Calculated properties

formula	space group	method	powder d_eff in the static limit [pm/V]	zero-frequency NLO coefficient d for co-polarized fields, maximized over direction [pm/V]
lithium tantalum vanadium oxide Li3Ta2VO9	P3c1	r2SCAN, static, by perturbation theory	14.56	22.99
rubidium germyl (RbGeH3)	R3m	r2SCAN, static, by perturbation theory	2.24	2.95
RbTiO4B	P3	r2SCAN, static, by perturbation theory	9.36	14.68
RbZnVO4	Pna21	r2SCAN, static, by perturbation theory	2.35	3.51